DFT results

formula	space group	case	functional	surface energy [J/m2]
YPd₃Au₄(010)	Immm, No. 71	slab thickness = 10.3 Å	PBEsol	1.4
Y₄PdCu₂Zn(112̄0)	R3̄m, No. 166	slab thickness = 12.2 Å	PBEsol	1.2